Calculated properties

BEEF-vdW gives Ba-site Cs (Cs_Ba) (12-fold site) in Ba₃SrNb₂O₉ (P-3m1) (1 in 9) a M_tot per cell of 0.999 μ_B and a highest spin moment of any atom of 0.113 μ_B. PBEsol predicts that a neutral Mn antisite on the Sb site (Mn_Sb) in MnSb₂O₆ (P-31m) (27-atom cell) has a M_tot per cell of 17 μ_B and a highest spin moment of any atom of 4.109 μ_B. HSE06+D3(BJ) gives a neutral missing Sb atom (v_Sb) (site 1 of 3) in ScSb₃Se₆ (Cm) (30-atom cell) (remark: doubtful) a M_tot per cell of 1 μ_B and a highest spin moment of any atom of 0.148 μ_B. PBEsol predicts that Ta substituting for Cu in 2H-CuAlO2 (P63/mmc) (25% Ta) (remark: doubtful) has a M_tot per cell of 0.380 μ_B. HISS gives a neutral Hf antisite on the Mn site (Hf_Mn) in MgMnHfSe₄ (Imma) (28-atom cell) a M_tot per cell of 5.381 μ_B and a highest spin moment of any atom of 4.589 μ_B. LDA+U predicts that W-site Fe (Fe_W) in CaWO₄ (I4₁/a) (25% Fe) has a M_tot per cell of 1.999 μ_B and a highest spin moment of any atom of 1.494 μ_B. GAM predicts that a neutral H interstitial in LiLa2SbO6 (P21/c) (40-atom cell) has a M_tot per cell of 1.001 μ_B and a highest spin moment of any atom of 0.233 μ_B. LDA predicts that a neutral missing Si atom (v_Si) in BaSrSi (F-43m) (24-atom cell) has a M_tot per cell of 0.000 μ_B and a highest spin moment of any atom of 0.000 μ_B. r2SCAN gives Ga substituting for Ge in CaB2GeO6 (R-3) (1 in 4) a M_tot per cell of 1 μ_B and a highest spin moment of any atom of 0.068 μ_B. PBEsol+U gives Zn-site vanadium in rocksalt ZnO (Fm-3m) (12.5% V) a M_tot per cell of 2.984 μ_B and a highest spin moment of any atom of 2.683 μ_B. rVV10 gives a neutral missing vanadium atom (Va_V) (8-fold site) in V₃O₇ (Pmmn) (40-atom cell) a M_tot per cell of 1 μ_B and a highest spin moment of any atom of 0.709 μ_B. PBEsol predicts that neutral Ag in an interstitial position (Agᵢ) in ZnN₆ (P1) (28-atom cell) (remark: doubtful: it relaxed to a cell whose proportions differ from the given one's by over 8%) has a M_tot per cell of 1 μ_B and a highest spin moment of any atom of 0.098 μ_B. r2SCAN predicts that In-site Zn (Zn_In) (site 3 of 3) in In₃GaAs₄ (P-4m2) (1 in 12) (remark: doubtful) has a M_tot per cell of 0.472 μ_B and a highest spin moment of any atom of 0.058 μ_B. rVV10 predicts that a neutral missing H atom (v_H) (site 2 of 2) in Sc₂H₂ClBr₃ (P3m1) (32-atom cell) has a M_tot per cell of 1 μ_B and a highest spin moment of any atom of 0.153 μ_B. LDA predicts that As-site Pb (Pb_As) (site 2 of 2) in Cs₂As₃ (Fmmm) (1 in 18) (remark: doubtful: the moment doesn't fit the electron count, so bands are partly filled on this k-mesh) has a M_tot per cell of 0.554 μ_B and a highest spin moment of any atom of 0.241 μ_B. PBEsol gives a neutral Sr antisite on the Hf site (Sr_Hf) in Ba₂SrHf₂O₇ (I4/mmm) (24-atom cell) a M_tot per cell of 2 μ_B and a highest spin moment of any atom of 0.295 μ_B. rVV10 predicts that Au substituting for Co in Mn2CoAl (F-43m) (12.5% Au) (remark: doubtful: the moment doesn't fit the electron count, so bands are partly filled on this k-mesh) has a M_tot per cell of 39.54 μ_B and a highest spin moment of any atom of 2.630 μ_B. PBEsol predicts that a neutral missing Br atom (v_Br) in YInSnBr₆ (P312) (27-atom cell) has a M_tot per cell of 1 μ_B and a highest spin moment of any atom of 0.274 μ_B. PBEsol predicts that a neutral missing O atom (v_O) in Sr₃LaFe₄O₁₂ (Im-3m) (40-atom cell) (remark: doubtful) has a M_tot per cell of 26.15 μ_B. r2SCAN gives a neutral vanadium antisite on the Ni site in Na₂NiVF₇ (Imma) (44-atom cell) (remark: not the ground state; doubtful: two programs disagree under PBEsol) a M_tot per cell of 17 μ_B. r2SCAN predicts that a neutral missing Ge atom (v_Ge) (site 1 of 2) in a sheet of SnGeSe₂ (32-atom cell) (remark: doubtful: the moment doesn't fit the electron count, so bands are partly filled on this k-mesh) has a M_tot per cell of 0.509 μ_B and a highest spin moment of any atom of 0.065 μ_B. r2SCAN predicts that O-site S (S_O) in Ra₂YOsO₆ (Fm-3m) (1 in 18) (remark: not the ground state) has a M_tot per cell of 9 μ_B and a highest spin moment of any atom of 1.618 μ_B. MVS predicts that a neutral Ac interstitial (Acᵢ) in Ac₄CoCl₅ (C2/m) (30-atom cell) (remark: doubtful) has a M_tot per cell of 1.048 μ_B. MS-B86bl predicts that Al-site Ge (Ge_Al) (site 3 of 4) in CdAl₄As₄S (R3m) (1 in 16) (remark: doubtful: the moment doesn't fit the electron count, so bands are partly filled on this k-mesh) has a M_tot per cell of 0.754 μ_B and a highest spin moment of any atom of 0.116 μ_B.